DFT results

Q: What does r2SCAN-D4/SMD//B3LYP-D4 give for the breaking of the Al-O bond in a cluster model of Al2O3, Al(OH)2(H2O)-OAl(OH)2(H2O), on reaction with HBr in the aqueous phase (3 additional explicit water molecules, 1 M preassociated etchant, direct pathway without adduct formation) (remark: this method missed its lab check; the change with temperature is unreliable; the metal has fewer neighbors than in many solids, so may react far more easily than its film; the metal may hold too few waters; ωB97M-V's barriers on metals are below measured ones; forms with a further bridge, which can be much lower, were left out)?
A: The log10(k_Eyring/s⁻¹) per bond at 80 °C with 1 mol/L pre-associated etchant is 5.1.

Task: estimate the PBE0-D3(BJ) result for the gas-phase reaction ZnH(NEt2) → ZnH(NHEt) + C2H4.
Answer: magnitude of the imaginary vibrational frequency at the first-order saddle point 977 1/cm, interatomic distance between carbon and hydrogen in the transition state, for the bond that breaks 1.715 Å, interatomic distance between nitrogen and carbon in the transition state, for the bond that breaks 1.547 Å and forming N-H bond length in the transition state 1.145 Å

Q: What does HSE06 on r2SCAN geometries give for an O atom (bonded to 1 In, 1 Ga and 1 Zn at 1.87 to 2.01 Å) in amorphous InGaZnO4 with a low mass density of 5.53 g cm⁻³ (quenched, defect-free, sample ID 4) (remark: such values missed their lab check; a learned potential made the glass)?
A: The ¹⁷O NMR quadrupolar coupling parameter C_Q is 6.00 MHz.

Q: What does harmonic transition-state theory on rev-vdW-DF2 give for the reaction Ir(Me-amd)(CO)2* → Ir(Me-amd)(CO)* + CO* on Al/Ir-terminated IrAl(110) (Me-amd: N,N'-dimethylacetamidinate) (remark: this method missed its lab check on barriers)?
A: The base-10 logarithm of the forward reaction rate constant in s⁻¹ at 200 °C is 9.9, the base-10 logarithm of the forward reaction rate constant in s⁻¹ at 300 °C is 10.6, the base-10 logarithm of the forward reaction rate constant in s⁻¹ at 400 °C is 11.1, the base-10 logarithm of the per-site reverse rate constant in s⁻¹ at 300 °C and unit coverages is 3.3 and the log10 of the fraction of gas-phase collisions with the surface that lead to reaction at 300 °C is 0.0.